Computed values

tetragonal ScY₂MgN (#123) | GGA-PBEsol | bulk modulus K 82 GPa
rhombohedral Mg₂HgCd₂S₅ (#160) | MACE-MPA-0 (machine-learned potential) | E_f -0.85 eV per atom